r²SCAN gives the (110) facet of ordered LaIn0.5Ga0.5 in Fm-3m, cubic (13.5-Å-thick slab) an average nearest-neighbor distance of 3.326 angstrom, a slab thickness d between the centres of the outermost atoms of 11.17 angstrom and a minimum interatomic distance of 3.276 angstrom.